First-principles data

1. HfRh6Sb in P4/mmm, No. 123, Rh-site Ag (Ag_Rh) (site 2 of 2), substitution level 1/24: BEEF-vdW average DOS within approximately ±0.4 eV of the Fermi level 0.769 states/eV per atom
2. Ba4Cu3O6Se in Im-3m, neutral Se-on-Cu antisite, 28-atom cell: vdW-DF3-opt2 average DOS within approximately ±0.4 eV of the Fermi level 0.182 states/eV per atom
3. Sn5Te6 in C2/m, Sb substituting for Sn (site 1 of 3), 1 in 15: EV93 average DOS within approximately ±0.4 eV of the Fermi level 0.469 states/eV per atom
4. CN5Ti2W4 in P3m1, No. 156, neutral vacancy on the W sublattice (V_W) (site 3 of 4), supercell of 48 atoms: r2SCAN+SOC average DOS within approximately ±0.4 eV of the Fermi level 0.417 states/eV per atom
5. Cu6MgO8 in Fm-3m, No. 225, neutral vacancy on the Cu sublattice (V_Cu), supercell of 30 atoms: HSE06 average DOS within approximately ±0.4 eV of the Fermi level 0.318 states/eV per atom
6. MnSn2SbO8 in Cmmm, Ga substituting for Sn, 1 in 4: PBEsol average DOS within approximately ±0.4 eV of the Fermi level 0.125 states/eV per atom, DOS spin polarization near EF -68.38 %, net magnetic moment of the simulation cell (spin only) 5.056 μ_B, largest local magnetic moment (spin contribution) 2.232 μ_B
7. Co2Hf3NiSi3 in P3m1, No. 156: LDA average DOS within approximately ±0.4 eV of the Fermi level 0.449 states/eV per atom
8. CaRu6P4 in P-6m2, neutral P vacancy (9-fold site), 33-atom cell: r2SCAN-L average DOS within approximately ±0.4 eV of the Fermi level 0.775 states/eV per atom
9. Ru4Pt3 in I4/mmm: BEEF-vdW average DOS within approximately ±0.4 eV of the Fermi level 0.945 states/eV per atom
10. Co3Si in P6_3/mmc, No. 194, Co-site Cr (Cr_Co), substitution level 1/18: r2SCAN+rVV10 (remark: doubtful: the cells may be in different spin or electronic states, so their differences needn't come from the stated change) average DOS within approximately ±0.4 eV of the Fermi level 0.902 states/eV per atom
11. HfV3 in Fm-3m, No. 225: r2SCAN average DOS within approximately ±0.4 eV of the Fermi level 1.636 states/eV per atom, Hill shear modulus 14.43 GPa, E_Hill 42.00 GPa, νH 0.456, longitudinal wave speed cL in a polycrystal 4.442 km/s
12. CoFe3Ni12 in Amm2, No. 38: r2SCAN average DOS within approximately ±0.4 eV of the Fermi level 0.741 states/eV per atom, DOS spin polarization near EF -64.16 %, largest local magnetic moment (spin contribution) 3.187 μ_B, enthalpy of mixing ΔH_mix from the I4/mmm end members CoNi3 and FeNi3 -0.077 meV per atom
13. PdPtSn in P31m, No. 157, neutral Pt-on-Sn antisite defect (Pt_Sn) (next to 6 Pd and 3 Pt), supercell of 27 atoms: r2SCAN average DOS within approximately ±0.4 eV of the Fermi level 0.395 states/eV per atom
14. Cu2LaMgSi2 in C2/m, No. 12, neutral vacancy on the La sublattice (V_La), supercell of 24 atoms: LDA average DOS within approximately ±0.4 eV of the Fermi level 0.385 states/eV per atom
15. Al6ScTi in P4/mmm, No. 123, Al-site Si (Si_Al) (next to 8 Al, 2 Sc and 2 Ti), substitution level 1/24: LDA average DOS within approximately ±0.4 eV of the Fermi level 0.449 states/eV per atom
16. P3SZr4 in R-3m, No. 166, Zr-site Ta (Ta_Zr) (next to 6 P), substitution level 1/16: r2SCAN (remark: doubtful: the cells may differ in a second way, such as a distortion that only some of them made, so their differences needn't come from the stated change) average DOS within approximately ±0.4 eV of the Fermi level 0.409 states/eV per atom
17. Ta9Re2Si16 in P1, far pair: r2SCAN average DOS within approximately ±0.4 eV of the Fermi level 0.362 states/eV per atom, energy of the pair relative to the two isolated defects -0.300 eV
18. Al3W in Pmm2, No. 25, neutral vacancy on the Al sublattice (V_Al) (site 3 of 3), supercell of 32 atoms: HSE06 average DOS within approximately ±0.4 eV of the Fermi level 0.267 states/eV per atom
19. AgNiTe2 in R-3m: SOGGA average DOS within approximately ±0.4 eV of the Fermi level 0.528 states/eV per atom
20. CGa2Ru2Y in P4/mmm, No. 123: PBEsol average DOS within approximately ±0.4 eV of the Fermi level 0.445 states/eV per atom
21. YNi6Ge6 in P-31m: HSE06 average DOS within approximately ±0.4 eV of the Fermi level 0.342 states/eV per atom
22. Ta2Nb5 in C2/m, Ti substituting for Nb (next to 9 Nb and 5 Ta), 1 in 20: r2SCAN+SOC average DOS within approximately ±0.4 eV of the Fermi level 1.306 states/eV per atom
23. AlTa2W in P4/mmm, No. 123, neutral vacancy on the Al sublattice (V_Al), supercell of 32 atoms: HSE12s average DOS within approximately ±0.4 eV of the Fermi level 0.491 states/eV per atom
24. NiPdRh4Zn6 in I4/mmm, No. 139: WC average DOS within approximately ±0.4 eV of the Fermi level 0.606 states/eV per atom